Calculations on La₂FePd₃As₄ [No. 21] with r2SCAN meta-GGA (remark: not the ground state) yield a density of states within about 0.4 eV of the Fermi level of 0.415 states/eV per atom, a spin polarisation near the Fermi level of -18.94 % and a largest spin moment on one atom of 2.889 μB.